DFT results

| Compound | Symmetry | System | Theory | Remark | Result |
|---|---|---|---|---|---|
| InAlP2 | P-4m2 | Ge on Al's site | DD-RSH-CAM | a charge may not be stable; this method missed its lab check | charge-state transition level (+/0) referenced to the VBM 2.00 eV; charge-state transition level (+/0) under the CBM 0.37 eV; charge-state transition level (0/-) referenced to the VBM 2.19 eV; charge-state transition level (0/-) under the CBM 0.18 eV |
| reaction Ru(tmm)(CO)3* → Ru(CH2C(CH)CH2)(CO)3* + H* on Al-terminated RuAl(100) precovered with 22.3 Ru per nm² | - | 1.61 nm² cell, tmm: trimethylenemethane | r²SCAN+rVV10//rev-vdW-DF2 | the same calculation in rev-vdW-DF2 missed its lab check on clean surfaces' barriers; the program warned about an electronic state; the search may have missed a lower arrangement of the layer | TS energy vs. gas-phase reactant -5.16 eV |